Simulation summary

orthorhombic manganese phosphide (001) (space group Pnma, no. 62) (5.8 Å film) was studied in PET-OMat-S (machine-learned potential), where its specific surface energy equals 1.84 J/m².
Within PBEsol+D3, SrCdGeTe4 (100) (space group P-42m, no. 111) (21.0 Å film) is found to have an electron affinity of 5.08 eV.
Within PBE, the (11-20) surface of wurtzite SiGe (space group P63mc) (11.9 Å film, hydrogen-capped) is found to have a z_max − z_min of the non-H nuclei in the slab of 9.814 Å and a shortest distance between non-H atoms of 2.408 Å.
IrPtCoAl3 (110) (space group P4mm, no. 99) (4.1 Å film) was studied in PBEsol, where its average nearest-neighbor distance ⟨dNN⟩ equals 2.443 Å, its extent of the slab's atomic coordinates along the surface normal equals 2.441 Å and its minimum distance between any two atoms equals 2.329 Å.
In2TaVO8 (space group Amm2, no. 38) was studied in r2SCANh, where its computed bandgap equals 4.60 eV.
Within PBE, HfFeGe (space group P31m, no. 157) is found to have a density of states within about 0.4 eV of the Fermi energy of 0.682 states/eV per atom.
ordered InTe0.125S0.125Se0.75 (space group P3m1, no. 156) was studied in r2SCAN+D3(BJ), where its cell length a equals 4.042 Å and its cell parameter along the c axis equals 33.93 Å.
Within r2SCAN+rVV10, a 2D slab of MoSSe (space group P-3m1, no. 164) (4 layers) is found to have a valence band maximum below the vacuum level of 5.51 eV.